With r²SCAN, we obtain for BaZnSi in I41md a net magnetic moment μ of 0.0 μB/atom.